Computed values

Mn5Co (space group P-62m, no. 189), shear strain of +1.5% between the [0001] and [11-20] directions
functional: GGA-PBEsol
R(589 nm): 72.59 %
refractive index at 589 nm: 4.936
absorption index k at 589 nm: 6.067
refractive index at 193 nm: 0.903
absorption index k at 193 nm: 2.058